According to r2SCAN+SOC, W2Si in I4/mcm, no. 140 has a cell volume per atom of 14.4 Å³/atom. According to evGW0@r2SCAN, Mg3Ga2O6 in R3m, no. 160 (-2.4% biaxial strain parallel to (0001)) has a theoretical bandgap of 5.26 eV. At the DFT (LDA) level, Zn5OSe4 in I-4m2, no. 119 shows a cell volume per atom of 19.2 Å³/atom. According to DFT (r2SCAN), Sr6AlFeO2 in Fm-3m has a maximum site-projected spin moment of 2.767 μ_B.